DFT results

Task: estimate the r2SCAN ΔSCF result for a Li substitutional on Ga neighboring an O vacancy in β-Ga2O3 (C2/m, No. 12) (charge 0, on the O site with 3 Ga at 1.84 to 1.94 Å and the Ga site with 4 O at 1.84 to 1.87 Å, atom: Li with 3 O at 1.79 to 1.82 Å, part of the defect) (remark: such values missed their lab check, which had only other elements).
Answer: Li 1s XPS chemical shift vs. Li on the Ga site (q = -2) 0.37 eV, initial-state Li 1s binding-energy shift with respect to the Li_Ga defect with charge -2 0.48 eV and core-hole screening contribution to the Li 1s binding-energy shift with respect to substitutional Li_Ga with charge -2 -0.11 eV

Q: What does HSE06 ΔSCF on r2SCAN geometries give for F on O's site next to Li on Mg's site in MgO (Fm-3m) (charge 0, atom: Li with 5 O at 2.00 to 2.16 Å and 1 F at 2.34 Å, part of the defect) (remark: such values missed their lab check, which had only other elements)?
A: The Li 1s XPS chemical shift vs. Li on the Mg site (q = -1) is 0.62 eV.